- Sc2Ni (Fd-3m, #227), after r2SCAN structural relaxation: LAK mean Fermi velocity 1.39 ×10⁵ m/s
- hexagonal CuSe, after r2SCAN structural relaxation: LAK mean Fermi velocity 5.26 ×10⁵ m/s
- AlB2 (P6/mmm, #191), after r2SCAN structural relaxation: HSE06 mean Fermi velocity 17.0 ×10⁵ m/s
- LuNiGa2 (Cmcm, #63), r2SCAN-optimized geometry with lattice parameters a < c < b: r2SCAN mean Fermi velocity 5.99 ×10⁵ m/s
- IrIn2 (Fddd, #70), r²SCAN geometry, a < b < c setting: r2SCAN + SOC mean Fermi velocity 5.04 ×10⁵ m/s
- ScHCl (R-3m), r2SCAN structure: HSE06 (remark: without dispersion, so weakly bound layers or chains may lie too far apart) mean Fermi velocity 2.82 ×10⁵ m/s
- antiperovskite Sc3InC, after r2SCAN structural relaxation: LAK (remark: its Fermi surface is small, so slight doping could change this greatly) mean Fermi velocity 2.88 ×10⁵ m/s
- low-temperature covellite (CuS), r²SCAN geometry, a < b < c setting: HSE06 mean Fermi velocity 6.27 ×10⁵ m/s
- YAuGe (P63mc, #186), after r2SCAN structural relaxation: r2SCAN + SOC mean Fermi velocity 3.71 ×10⁵ m/s
- Hf2Al3 (Fdd2, #43), r2SCAN cell and atomic positions, with b > a > c: HSE06 mean Fermi velocity 5.30 ×10⁵ m/s
- rock-salt TiC (Fm-3m, #225), after r2SCAN structural relaxation: HSE06 mean Fermi velocity 8.82 ×10⁵ m/s
- LiRuGa2 (Fm-3m), r2SCAN structure: HSE06 mean Fermi velocity 9.28 ×10⁵ m/s